First-principles data

At the r2SCAN+rVV10 level, SrSnS2 in P21/c shows a calculated band gap of 1.54 eV.